{"compound": "amorphous InGaZnO4 (cooled at 3 K/ps)", "system": "O atom (bonded to 3 Ga at 1.86 to 2.10 Å), defect-free, quenched sample 1", "method": "r²SCAN with semicore states", "remark": "such values missed their lab check; a learned potential made the glass", "¹⁷O NMR quadrupolar coupling parameter C_Q [MHz]": 4.82}